Simulation summary

With r²SCAN+rVV10, we obtain for the etch step (*O)SiF3 + H2O(g) → *OH + SiF3(OH)(g) (H2O breaking the last Si-O back bond; once the site has reacted with 1 HF) on a-SiO2 with 4.1 F atoms/nm² (surface Si with pre-reaction bonds to F of 1.56, 1.57 and 1.57 Å and to O of 1.61 Å, of which the 1.61 Å one breaks, lateral cell area 1.45 nm²) (remark: one edge is a state of the slab's back; one patch of a glass that a learned potential made; one site of one small amorphous model; the surface is metastable, as it has a lower form) a lowest unoccupied level of the slab (after the step, with any gaseous product gone, relative to vacuum) of -1.95 eV.

With HSE06-D3(BJ)//r²SCAN+rVV10, we obtain for the reaction SiHCl3(g) + H* → SiHCl2* + HCl(g) (exchange with a surface group; the two bonds swap partners) at a surface Si atom on H-covered Si(111) (1.15 nm² cell) (remark: its k-points omit Γ, so the gap may be too wide) a lowest unoccupied level of the slab (after the step, with any gaseous product gone, relative to vacuum) of -3.84 eV.